First-principles data

formula & space group & system & functional & theoretical minimum direct band gap [eV] \\
\hline
InGaAlAs3 (010) surface & Imm2 & 4.2 Å thick film & r2SCAN+D3(BJ) & 1.711 \\